When the initial uptake of MoO2Br2 with no inhibitor on bare Mo(110) vs. hydroxylated monoclinic ZrO2(-111) (4.5 bridging OH nm⁻²) (precursor partial pressure 10 Pa) is calculated with transition-state theory on r2SCAN+rVV10 (no better than guessing on published processes) (remark: this method missed its lab check on sticking probabilities; first steps on ideal surfaces, not a film's selectivity; this approach missed its lab check on selectivity; uptake on Mo(110) may be too high; uptake on ZrO2 may be too high), the log10 of the Mo(110)/ZrO2 uptake rate ratio at 250 °C is 0.0, the log10 of the Mo(110)/ZrO2 uptake rate ratio at 400 °C is 0.0 and the log10 of the Mo(110)/ZrO2 uptake rate ratio at 550 °C is 0.0.